Simulation summary

Al3In5As4Sb4 (space group R3m) by r2SCAN => formation energy -0.32 eV per atom
Pb2Ge3C (space group P3m1) by r2SCAN => formation energy 0.56 eV per atom
VAgLiF6 (space group P312) by PBEsol => formation energy -2.43 eV per atom
AgSrAs (space group P63/mmc) by PBEsol => formation energy -0.80 eV per atom
Sn3SeS3Te2 (space group P3m1) by rev-vdW-DF2 => formation energy -0.29 eV per atom
CuCoO4 (space group Cmmm) by HSE06 => formation energy -0.32 eV per atom
Mo2B (space group P-31m) by PBEsol => formation energy -0.14 eV per atom [experiment: Mo2B (tetragonal, I4/mcm): formation enthalpy -106.8 kJ/mol]
Al2Pd2FeMnTi2 (space group P-4m2) by MACE-MPA-0 (machine-learned potential) => formation energy -0.51 eV per atom
Ag3Au2Ca2 (space group C2/m) by r2SCAN => formation energy -0.48 eV per atom
Na4In4As3P (space group P1) by MACE-MPA-0 (machine-learned potential) => formation energy -0.34 eV per atom
Ni3PdZr2HfAs4 (space group Pm) by HSE06 (remark: doubtful: it includes the strain energy of another functional's geometry) => formation energy -0.96 eV per atom
SnWTe4 (space group Cm) by MACE-MPA-0 (machine-learned potential) (remark: doubtful: it includes the strain energy of another functional's geometry) => formation energy 0.00 eV per atom
Ni3Ag7 (space group C2/m) by PBEsol => formation energy 0.12 eV per atom
Al4Cu2MoNb (space group C222) by r2SCAN => formation energy -0.18 eV per atom
CdAg2SiSe2Te2 (space group Pm) by TM (remark: doubtful: it includes the strain energy of another functional's geometry) => formation energy -0.14 eV per atom
RuRh4 (space group R-3m) by BEEF-vdW (remark: doubtful: it includes the strain energy of another functional's geometry) => formation energy 0.04 eV per atom
In3Sc4N7 (space group I4/mmm), I4/mmm configuration, 19% heteroatomic pairs by PET-OMat-S+D3(BJ) (machine-learned potential) => formation energy -1.15 eV per atom
CoV11 (space group Immm) by HSE06 (remark: doubtful: it includes the strain energy of another functional's geometry) => formation energy -0.02 eV per atom
Ni2SrP2 (space group I4/mmm) by RPA@r2SCAN => formation energy -0.75 eV per atom
CuMgO2 (space group I4mm) by rev-vdW-DF2 => formation energy -1.56 eV per atom
InMnZr2 (space group P4/mmm) by r2SCAN => formation energy -0.16 eV per atom
GaIn3P3As (space group Amm2) by BEEF-vdW => formation energy -0.23 eV per atom
Pb7Si2C3 (space group Cm) by OFR2 (remark: doubtful: it includes the strain energy of another functional's geometry) => formation energy 0.90 eV per atom
Al2In3P2Sb3 (space group R3m) by LDA (remark: doubtful: it includes the strain energy of another functional's geometry) => formation energy -0.14 eV per atom
SrB2PbS6 (space group R-3) by MACE-MPA-0 (machine-learned potential) => formation energy -0.59 eV per atom
BiSnIn (space group Pnma) by revTPSS (remark: doubtful: it includes the strain energy of another functional's geometry) => formation energy 0.00 eV per atom
ZnFe3 (space group R-3m) by LDA (remark: doubtful) => formation energy 0.03 eV per atom
Hf2TiS6 (space group C2/m) by MS-PBEl (remark: doubtful: it includes the strain energy of another functional's geometry) => formation energy -1.46 eV per atom
Zn2Hg3Mg2S7 (space group R3m) by BLYP (remark: doubtful: it includes the strain energy of another functional's geometry) => formation energy -0.81 eV per atom
TaZr2Te6 (space group C2/m) by LDA (remark: doubtful: it includes the strain energy of another functional's geometry) => formation energy -0.67 eV per atom
AlZn2Ti5 (space group I4/mmm) by PBEsol => formation energy -0.25 eV per atom
AlB4P3As2 (space group R3m) by PET-MAD-S 1.6 (machine-learned potential) => formation energy -0.25 eV per atom